{"formula": "alpha-cristobalite SiO₂ (101) surface carrying 4.9 × 10¹⁴ single silanols/cm²", "case": "band of the Si-O stretch of OH bonded to Hf and Si (one mode per cell) at the reacting site before the step O-HfCl3* + H2Se → O-HfCl2(SeH)* + HCl (earlier: HfCl4 binds at O-H and loses Cl as HCl), lateral cell size 1.6 nm²", "xc": "DFT-PBEsol", "remark": "not checked against measurements; less sure, as it couples to atoms that were held; rough, from few k-points", "infrared intensity per cell, sum of the two in-plane polarizations [km/mol]": 280}
{"formula": "(0001) face of beta-Si₃N₄ carrying 6.0 NH₂ sites and 6.0 NH sites per nm²", "case": "band of the bend of NH bonded to two Si (the 2nd highest in wavenumber of 3 such; 2 modes per cell) at the reacting site after the step N-H* + Si(nPr)Cl3 → N-Si(nPr)Cl2* + HCl, lateral cell size 1.5 nm²", "xc": "rev-vdW-DF2", "remark": "not checked against measurements; the product may have lower forms", "per-cell infrared absorption intensity for light polarized normal to the surface [km/mol]": 9.1}
{"formula": "Rh(111) with no preadsorbed species", "case": "band of the rock of CH2 bonded to C and two Rh (one mode per cell) at the reacting site before the step Et* + H* → C2H6 (earlier: C2H6 dissociates at a bond to H), lateral cell size 1.0 nm²", "xc": "DFT-PBEsol", "remark": "not checked against measurements", "per-cell infrared absorption intensity for light polarized normal to the surface [km/mol]": 0.1}
{"formula": "otherwise H-terminated Si(110)", "case": "band of the bend of SiH bonded to three Si (4 modes per cell) beside the reacting site before the step SiH2Cl2(g) → SiH2Cl* + Cl* (at two bonded surface atoms (bare Ge and bare Ge)), lateral cell size 1.3 nm²", "xc": "DFT-PBEsol", "remark": "not checked against measurements; rough, from few k-points", "infrared intensity per cell, sum of the two in-plane polarizations [km/mol]": 1200}
{"formula": "Mo(110) with no preadsorbed species", "case": "band of the skeletal bend at B bonded to two F and Mo (the higher in wavenumber of 2 such; one mode per cell) at the reacting site before the step F* + BF2* → BF3 (earlier: BF3 dissociates at its bond to F), lateral cell size 1.1 nm²", "xc": "DFT-PBEsol", "remark": "not checked against measurements", "per-cell infrared absorption intensity for light polarized normal to the surface [km/mol]": 7.9}
{"formula": "Ru(0001) covered by a quarter monolayer of hcp-hollow O in a (2×2) structure", "case": "band of the rock of CH3 bonded to N (mixed with the antisymmetric N-C stretch of CH3 bonded to N; the 2nd highest in wavenumber of 3 such; 12 modes per cell) at the reacting site after the step Hf(NMe2)4 → Hf(NMe2)3* + NMe2*, lateral cell size 1.0 nm²", "xc": "DFT-PBEsol", "remark": "not checked against measurements; the product may have lower forms", "per-cell infrared absorption intensity for light polarized normal to the surface [km/mol]": 4.8}
{"formula": "amorphous InGaZnO₄ with a surface OH density of 6.9 nm⁻²", "case": "band of the bend of OH bonded to Ga and In (mixed with the bend of OH bonded to two Zn; the lower in wavenumber of 2 such; one mode per cell) at the reacting site before the step O-H* + HfCl4 → O-HfCl3* + HCl, lateral cell size 1.2 nm²", "xc": "r2SCAN+rVV10", "remark": "not checked against measurements; one small patch, and a learned potential made the glass", "per-cell infrared absorption intensity for light polarized normal to the surface [km/mol]": 2.2}
{"formula": "TiN(111) with 1 ML O in the next-layer N positions and H on one third of the O", "case": "band of the antisymmetric Ti-O stretch of OH bonded to three Ti (8 modes per cell), lateral cell size 0.9 nm²", "xc": "DFT-PBEsol", "remark": "not checked against measurements; an idealized termination", "per-cell infrared absorption intensity for light polarized normal to the surface [km/mol]": 0.0}
{"formula": "hydroxylated hexagonal La₂O₃(0001) surface with 10.0 OH/nm²", "case": "band of the O-H stretch of OH bonded to three La (the lower in wavenumber of 2 such; one mode per cell) at the reacting site before the step O-H* + O-HfCl3* → (O)2HfCl2* + HCl (earlier: HfCl4 binds at O-H and loses Cl as HCl), lateral cell size 1.2 nm²", "xc": "DFT-PBEsol", "remark": "not checked against measurements; one of several forms of this termination; rough, from few k-points", "infrared intensity per cell, sum of the two in-plane polarizations [km/mol]": 46}
{"formula": "hydroxylated (1̄11) face of monoclinic-phase ZrO₂ with bridge-bonded OH at an areal density of 4.5 nm⁻²", "case": "band of the Hf-Cl stretch of Cl bonded to Hf (one mode per cell) at the reacting site before the step O-H* + O-HfCl3* → (O)2HfCl2* + HCl (earlier: HfCl4 binds at O-H and loses Cl as HCl), lateral cell size 1.3 nm²", "xc": "DFT-PBEsol", "remark": "not checked against measurements; less sure, as it couples to atoms that were held", "per-cell infrared absorption intensity for light polarized normal to the surface [km/mol]": 8.5}
{"formula": "GaN(101̄0) fully covered with Ga–NH₂ and N–H groups (one adsorbate per top-layer Ga or N)", "case": "band of the antisymmetric Ga-N stretch of NH bonded to three Ga (mixed with the Ga-N stretch of NH2 bonded to Ga; 11 modes per cell), lateral cell size 1.0 nm²", "xc": "DFT-PBEsol", "remark": "not checked against measurements; less sure, as it couples to atoms that were held; rough, from few k-points", "infrared intensity per cell, sum of the two in-plane polarizations [km/mol]": 750}
{"formula": "AlN(101̄0) fully covered with Al–NH₂ and N–H groups (one adsorbate per top-layer Al or N)", "case": "band of the rock of NH2 bonded to Al and Hf (one mode per cell) at the reacting site after the step N-H* + HfCl4 → N-HfCl3* + HCl, lateral cell size 0.9 nm²", "xc": "HSE06-D3(BJ)", "remark": "not checked against measurements; this method's intensities are noisy here, and weak ones by twofold or more; the product may have lower forms; less sure, as it couples to atoms that were held", "per-cell infrared absorption intensity for light polarized normal to the surface [km/mol]": 0.3}